{"formula": "La2BaP", "sg": "R-3m, No. 166", "xc": "r2SCAN+rVV10", "enthalpy of formation [eV per atom]": -0.81}
{"formula": "PtNiTe3", "sg": "R-3m, No. 166", "xc": "r2SCAN+rVV10", "⟨q_Bader⟩(Ni) [e]": 0.02, "⟨q_Bader⟩(Pt) [e]": -0.45, "⟨q_Bader⟩(Te) [e]": 0.14}
{"formula": "TaZr3Mg2N6", "sg": "C2/m, No. 12", "xc": "r2SCAN", "reflectance at a wavelength of 450 nm [%]": 14, "reflectance at a wavelength of 550 nm [%]": 40, "reflectance at a wavelength of 633 nm [%]": 61, "reflectance at a wavelength of 650 nm [%]": 63}
{"formula": "Pt9La2Ca", "sg": "R-3m, No. 166", "xc": "r2SCAN", "Fermi-level density of states g(EF) in the presence of SOC [per eV per atom]": 0.72, "E_coh (SOC) [eV per atom]": 5.57}
{"formula": "CrBa2S4", "sg": "Pnma, No. 62", "xc": "r2SCAN+rVV10", "K/μ": 2.12, "longitudinal sound velocity [km s⁻¹]": 4.04, "vt [km s⁻¹]": 2.17, "average acoustic velocity [km s⁻¹]": 2.43, "Debye characteristic temperature [K]": 244, "lower limit of lattice thermal conductivity [W/mK]": 0.53}
{"formula": "AlSrGeH", "sg": "P3m1, No. 156", "xc": "r2SCAN", "number of electrons in occupied 1s states per H atom": 1.3, "barycentre of the filled part of the H 1s band referenced to the valence band edge Ev [eV]": -4.77}
{"formula": "InAg3Sc4", "sg": "R-3m, No. 166", "xc": "r2SCAN", "L*": 72, "CIE a*": -2, "CIELAB b*": 1, "C* value in CIELAB color space": 2}
{"formula": "Ra3Ti3O8", "sg": "P-1", "xc": "r2SCAN+U", "V/N [Å^3/atom]": 14.9}
{"formula": "CaAu2Si2", "sg": "I4/mmm", "xc": "r2SCAN", "nearest-neighbour spacing d(Si–Si) [Å]": 2.31, "closest Au–Si contact distance [Å]": 2.55, "closest Ca–Si contact distance [Å]": 3.28}
{"formula": "MnTiAs", "sg": "P-62m, No. 189", "xc": "r2SCAN", "volume-normalized absorption cross section of a small nanosphere in water (400–700 nm) [μm²/μm³]": 16, "volume-normalized absorption cross section of a small nanosphere in water (700–1350 nm) [μm²/μm³]": 4.8}
{"formula": "CaKRb2Cl5", "sg": "Immm, No. 71", "xc": "r2SCAN+rVV10", "⟨q_Bader⟩(Rb) [e]": 0.86, "⟨q_Bader⟩(K) [e]": 0.91, "⟨q_Bader⟩(Ca) [e]": 1.57, "⟨q_Bader⟩(Cl) [e]": -0.84}
{"formula": "Pu2MnCuO8", "sg": "Cmmm, No. 65", "xc": "r2SCAN+U", "local magnetic moment on Cu [Bohr magnetons]": -0.73, "local magnetic moment on Mn [Bohr magnetons]": 2.84, "local magnetic moment on Pu [Bohr magnetons]": 2.83}
{"formula": "Ga11ZnTi4", "sg": "P4mm, No. 99", "xc": "r2SCAN", "enthalpy of formation [eV per atom]": -0.39}
{"formula": "NiIr3", "sg": "P4/mmm", "xc": "r2SCAN", "interband imaginary permittivity ε″ at 3 eV": 17, "interband imaginary permittivity ε″ at 5 eV": 5.5}
{"formula": "Sn3RhY3", "sg": "C2/m, No. 12", "xc": "r2SCAN", "zz component of the Rh electric-field-gradient tensor in its principal axis system [×10²¹ V/m²]": 6.08, "asymmetry parameter η of the Rh EFG tensor": 0.54}
{"formula": "CrMoW2V", "sg": "P21/m, No. 11", "xc": "r2SCAN", "magnetic moment per atom [μB per atom]": 0.00}